compound	case	theory	remark	binding energy (positive if bound) relative to 4 separate atoms of interstitial H 4.1 Å into the amorphous SiO2, Fermi level at the CBM of amorphous InGaZnO4 [eV]
vacant Si site holding 4 added H near the interface between amorphous SiO2 and the amorphous InGaZnO4 beneath it	1.8 Å from interface 1 on the amorphous SiO2 side	r2SCAN	one site in one model; includes a wider rearrangement of the stack; an unsure charge correction; not checked against measurements	7.88